Ta5HfC6 (#164), W_Hf defect, 1 in 4
functional: r²SCAN
remark: doubtful
substitution energy: 2.79 eV

In2CuPSe2 (#119), Zn_Cu defect, 1 in 5
functional: HSE06
substitution energy: 0.32 eV

Cu5Pd5Y2 (#47), Ni_Pd defect (next to 4 Cu, 5 Pd and 3 Y), 1 in 10
functional: PBEsol
substitution energy: 0.59 eV

WNbTa2Se8 (#25), Bi_Se defect (next to 1 Ta and 2 W), 1 in 16
functional: rVV10
substitution energy: 1.93 eV

LiNbO3-type ZnGeO3 (R3c), Cu substituting for Zn, 1 in 8
functional: LDA
remark: doubtful: it includes the strain energy of another functional's geometry
substitution energy: 2.41 eV

B2 iron monosilicide, Cu_Si defect, 1 in 16
functional: LDA
remark: doubtful: it includes the strain energy of another functional's geometry
substitution energy: 1.14 eV

Sn4Pd (#12), Au_Pd defect, 1 in 6
functional: rev-vdW-DF2
remark: doubtful: it includes the strain energy of another functional's geometry
substitution energy: 0.47 eV

SnAu6Pd (#187), Sb_Sn defect, 1 in 6
functional: PBEsol
substitution energy: 0.48 eV